At the ωB97M-V//r2SCAN+rVV10 level, the reaction [C4H9O3P]H* + HfCp2Me2 → [C4H9O3P]Hf(C5H5)2Me* + CH4 (HfCp2Me2 = bis(cyclopentadienyl)dimethylhafnium) at a full inhibitor layer of butylphosphonic acid (bound by BuPO3H2 + OH* → PC4H10O3* + H2O; 3.4 per nm²) on a-SiO2 with a surface OH coverage of 4.1 per nm² (lateral cell area: 1.45 nm²) (remark: not checked against measurements; one patch of a glass that a learned potential made; the slab has a lower form) shows a transition-state energy (relative to the separated reactants) of -0.17 eV, an activation barrier (from the adsorbed state) of 0.81 eV, a reaction energy (from the separated reactants to the adsorbed products) of -2.27 eV and a reaction energy (from the separated reactants to the separated products) of -2.30 eV.
At the r2SCAN+rVV10 level, the reaction HfCl4 → HfCl3* + Cl* at a full inhibitor layer of diethyl disulfide (bound by Et2S2 → 2 C2H5S*; 2.5 per nm²), less one molecule per cell, on clean Ru(0001) (lateral cell area: 1.57 nm²) (remark: not checked against measurements; from a constrained structure, not a true saddle; the inhibitors move aside, over an unknown barrier) shows a transition-state energy (relative to the separated reactants) of -2.85 eV, an activation barrier (from the adsorbed state) of 0.28 eV and a shift of the transition-state energy by the inhibitor (inhibited less uninhibited surface, each at its best site) of -0.03 eV.
At the optB88-vdW//r2SCAN+rVV10 level, the reaction Ru(tmm)(CO)3 → Ru(tmm)(CO)2* + CO* (Ru(tmm)(CO)3 = tricarbonyl(trimethylenemethane)ruthenium) at a full inhibitor layer of butylphosphonic acid (bound by BuPO3H2 → PC4H10O3* + ½ H2; 5.4 per nm²) on clean W(110) (lateral cell area: 1.48 nm²) (remark: not checked against measurements; from a constrained structure, not a true saddle; the inhibitors move aside, over an unknown barrier) shows a transition-state energy (relative to the separated reactants) of 8.22 eV, an activation barrier (from the adsorbed state) of 8.81 eV and a shift of the transition-state energy by the inhibitor (inhibited less uninhibited surface, each at its best site) of 12.77 eV.
At the r2SCAN+rVV10 level, the reaction N-H* + ZrCl4 → N-ZrCl3* + HCl (first ligand exchange) on (0001) surface of β-Si3N4 covered by 6.0 NH2 and 6.0 NH per nm² (1.50 nm² slab cell) (remark: this method missed its lab check on barriers; a higher saddle may lie on the way) shows a transition-state energy (relative to the separated reactants) of -0.45 eV and a reverse barrier (from an intermediate) of 0.65 eV.
According to optB88-vdW//r2SCAN+rVV10, the reaction [CH3S]* + Hf(NMe2)4 → NMe2* + [CH3S]Hf(NMe2)3 (Hf(NMe2)4 = tetrakis(dimethylamido)hafnium) at a full inhibitor layer of methanethiol (bound by MeSH + OH* → CH3S* + H2O; 3.3 per nm²) on amorphous HfO2 with 6.7 OH per nm² (1.19 nm² cell) (remark: not checked against measurements; from a constrained structure, not a true saddle; one patch of a glass that a learned potential made; the products lie above the transition state) has a transition-state energy (relative to the separated reactants) of -0.58 eV.